## Ca3Al (space group P-6m2)
DFT (LDA) results
N(E) within ~0.2 eV of E_F: 1.169 states/eV per atom
average Fermi velocity: 2.537 10⁵ m/s

## cubic tantalum carbide, uniaxial [111] strain of +3%, laterally clamped
N12 results
N(E) within ~0.2 eV of E_F: 0.313 states/eV per atom
average Fermi velocity: 9.414 10⁵ m/s
E_strained − E_unstrained: 16.60 meV/atom
σ_uniaxial (tensile > 0): 16.99 GPa

## Ga1 La2 Si3 (space group Pmm2, No. 25), using the Sr2GaSi3 cell parameters
DFT-PBEsol results
N(E) within ~0.2 eV of E_F: 0.608 states/eV per atom
direction-averaged Drude plasma frequency: 4.600 eV
ρ × λ (directional average): 13.52 10⁻¹⁶ Ω m²

## La1 O4 W1 (space group Cmmm, No. 65)
PBEsol+U results
N(E) within ~0.2 eV of E_F: 0.387 states/eV per atom